Pca2_1 ZrO$_2$ (111) slab in vacuum (6 cation layers), polar along c, 1×2 in-plane supercell, 2 ion pairs adsorbed (OH⁻ on the positive side, H⁺ on the negative side), 2 substitutional aluminum on zirconium sites and 1 oxygen vacancy per 92 Å² supercell, dopants in the cation plane nearest the negative polar surface by LDA on r²SCAN+rVV10 geometries (remark: the same calculation in r2SCAN+rVV10 missed its lab check; includes a lasting rearrangement of the host) => segregation energy from the film's middle (negative if favorable) -1.119 eV per Al
hydroxylated α-phase Al$_2$O$_3$(0001) at 15.3 bridging OH per nm², reaction O-H* + YCp3 → O-Y(C5H5)2* + CpH (first ligand exchange), simulation cell of area 1.37 nm² by rev-vdW-DF2//r²SCAN+rVV10 (remark: not checked against measurements; a ligand has slipped in that state) => adsorption energy before reaction (negative if bound) -0.84 eV
an extra Rh atom in amorphous La2O3, charge +3, Fermi level at mid-gap, mean over cells' lowest sites by r²SCAN+rVV10 on r²SCAN geometries (remark: not checked against measurements; a learned potential made the glass; the glass settled further in some cells) => solution energy (against bulk Rh) 2.50 eV, solution energy (against a free Rh atom) -3.29 eV
2H-MoSe2 (P63/mmc) with Sb on 2.08% of the Se sites (6.7×10²⁰ cm⁻³), bulk layered crystal, periodic array of neutral dopants, at the undoped r2SCAN+rVV10 lattice by r²SCAN+rVV10 (remark: not checked against measurements; rough, as the carriers share unlike valleys) => mean linear lattice strain if the cell were freed 0.033 %, lattice strain along c if the cell were freed -0.404 %, lattice strain perpendicular to c if the cell were freed 0.252 %, linear lattice strain per dopant density 0.49 Å³, computed change in the band gap from the dopants' lattice strain alone -0.024 eV
low-density amorphous InGaZnO$_4$ (5.53 g/cm³), O atom (neighbours Ga at 1.90 Å (which has 5 O), In at 2.06 Å (5 O), In at 2.18 Å (6 O)), quenched, defect-free, sample ID 6, 1 eV broadening applied, energy calibrant: measured ZnO peak by r²SCAN with half a core hole (remark: such values missed their lab check; a learned potential made the glass) => onset of the O K-edge absorption (where the cross-section reaches 0.25 Mb) 531.05 eV, centroid of the O K-edge absorption (over 528 to 548 eV) 538.61 eV, peak energy of the O K-edge absorption (1st of 2 peaks) 535.2 eV, peak energy of the O K-edge absorption (2nd of 2 peaks) 539.3 eV
interstitial O near the a-HfO$_2$/a-InGaZn$_4$O$_7$ interface, 0.3 Å into the amorphous HfO2 from interface 2, bonded to 1 O at charge +2, bonded to 1 Hf + 1 In + 1 Zn at charge -2, Fermi level at the VBM of amorphous InGaZn4O7, against O2 molecules by DFT-HSE06 (remark: one site in one model; the defect moves or rebonds away from this site; not converged with the cell's size; not checked against measurements) => formation energy (charge 0) 0.85 eV
intermediate of the Sc(OH)F(H$_2$O)-NHSc(OH)$_2$(H$_2$O) + HCl reaction (ScN cluster model, Sc–N cleavage, in water), 3 further explicit waters, etchant at 1 mol/L, its parts already together, a path on which the metal first binds the new group; at this point: with the bond whole and a new group other than water on the metal by ωB97M-V/SMD//B3LYP-D4 => Sc-N Wiberg bond order (bond to the leaving group) 0.44, intrinsic atomic orbital charge on the central Sc 1.28 e, intrinsic atomic orbital charge on the leaving N -1.00 e, Sc-Cl Wiberg bond order (new bond) 0.61
antiferrodistortive O$_3$SrTi, substitutional Hg on the Ti site, M$_{tot}$ = 0 μ_B at q = +2, M$_{tot}$ = 1 μ_B at q = +1 by DFT-HSE06 (remark: one charge is never the lowest (negative U); depends on the cell's size; may include a distortion of the host itself; such values missed their lab check) => emission width at 0 K (electron capture at charge +2) 0.65 eV